We ran r2SCAN ΔSCF on r2SCAN+rVV10 geometries on a Si atom (in H8NSi3; bonded to 4 H and N) of reacted trisilylamine (split into H8NSi3 (on O and Zn) and H (on Zn)) on ZnO(0001) (wurtzite, hydroxylated, 5.6 bridging OH/nm²) (adsorption density 0.92 nm⁻²) (remark: not checked against measurements; the slab has an unscreened polarization field; other products may be lower) and found that its Si 2p3/2 CLS (reference: Si bonded to 3 H and N in SiH3(NSi2H6) gas) is -3.11 eV, its initial-state Si 2p3/2 core-level binding-energy shift (reference: Si bonded to 3 H and N in gaseous SiH3(NSi2H6)) is -1.27 eV and its relaxation part of the Si 2p3/2 core-level binding-energy shift relative to Si with 3 H and N neighbors in isolated gas-phase SiH3(NSi2H6) is -1.84 eV.

We ran HSE06 ΔSCF on r2SCAN+rVV10 geometries on a Si atom (in H5Si2; bonded to 2 H and Si, and to O of the surface) of reacted Si2H6 (split into H5Si2 (on Hf and O) and H (on Hf)) on HfO2(001) (monoclinic, clean surface) (adsorption density 0.95 nm⁻²) (remark: not checked against measurements; the surface is metastable, as it has a lower form; other products may be lower) and found that its Si 2p3/2 core-electron binding energy shift (ΔCEBE) relative to Si bound to 3 H and Si in an isolated Si2H6 molecule is 0.54 eV.

We ran HSE06 ΔSCF on r2SCAN+rVV10 geometries on a Si atom (in C3H9Si; bonded to 3 C, and to O of the surface) of reacted SiMe3Cl (split into C3H9Si (on O) and Cl (on Ti)) on clean rutile TiO2(110) (adsorption density 0.87 nm⁻²) (remark: not checked against measurements; other products may be lower) and found that its Si 2p3/2 core-electron binding energy shift (ΔCEBE) from the Si site with 3 C and one Cl as bonded neighbours in an isolated SiMe3Cl molecule is -0.78 eV.

We ran RPBE ΔSCF on r2SCAN+rVV10 geometries on a Si atom (bonded to H and 2 Cl, and to 3 Ru of the surface) of intact adsorbed SiCl2 on Ru(0001), with a full layer of H in fcc hollows (coverage 0.99 per nm²) (remark: not checked against measurements; a bond of the surface opens) and found that its XPS chemical shift of Si 2p3/2 vs. Si bonded to 2 Cl in SiCl2(g) (adsorbate-free surface work function added) is -3.35 eV.

We ran HSE06 ΔSCF on r2SCAN+rVV10 geometries on a Si atom (in Cl5Si2; bonded to 3 Cl and Si) of the adsorbed product of the step Ge-H* + Si2Cl6 → Ge-Si(SiCl3)Cl2* + HCl (SiCl3 = trichlorosilyl) on germanium (100) surface in the 2×1 reconstruction with one hydrogen atom bonded to each dimer atom (adsorption density 0.78 nm⁻²) (remark: not checked against measurements; the product may have lower forms) and found that its Si 2p3/2 core-electron binding energy shift (ΔCEBE) relative to Si bound to 3 Cl and Si in an isolated Si2Cl6 molecule is -1.77 eV.

When a Si atom (bonded to 3 H and Si; 2.1 Å above the adsorbate-free surface's top heavy atom) of intact adsorbed Si2H6 on bare β-Si3N4 (0001) surface (adsorption density 0.67 nm⁻²) is calculated with HSE06 ΔSCF on r2SCAN+rVV10 geometries (remark: not checked against measurements; the surface is metastable, as it has a lower form; at best metastable, as a reacted form is lower), the Si 2p3/2 core-electron binding energy shift (ΔCEBE) relative to Si bound to 3 H and Si in an isolated Si2H6 molecule is 0.22 eV.

When a Si atom (bonded to 3 O and C) of intact adsorbed SiPh(OMe)3 on OH-terminated amorphous Al2O3 (7.2 OH nm⁻²) (adsorption density 0.45 nm⁻²) is calculated with PBEsol ΔSCF on r2SCAN+rVV10 geometries (remark: not checked against measurements; one small patch, and a learned potential made the glass; the surface is metastable, as it has a lower form), the Si 2p3/2 BE shift, ref. Si bonded to 3 O and C in gaseous SiPh(OMe)3 is 0.64 eV.

When a Si atom (bonded to 2 Cl, and to 3 Ir of the surface) of intact adsorbed SiCl2 on bare Ir(111) (coverage 0.98 per nm²) is calculated with RPBE ΔSCF on r2SCAN+rVV10 geometries (remark: not checked against measurements; at best metastable, as a reacted form is lower), the XPS chemical shift of Si 2p3/2 vs. Si bonded to 2 Cl in SiCl2(g) (adsorbate-free surface work function added) is -3.28 eV.